Computed values

TaCo2P2 (P-3m1)
functional: GGA-PBEsol
lowest optical phonon at the zone centre (negative if imaginary): 148.2 cm⁻¹

In2Al2As3Bi (No. 25)
functional: PET-OMat-S (machine-learned potential)
volume: 28.7 Å³/atom

ZnHfPtPd (F-43m)
functional: TM
density of states within about 0.2 eV of the Fermi level: 0.511 states/eV per atom
mean Fermi velocity: 5.698 10⁵ m/s

GaAl2As2Sb (I-4m2), at 1.5 GPa
functional: r²SCAN
volume: 24.4 Å³/atom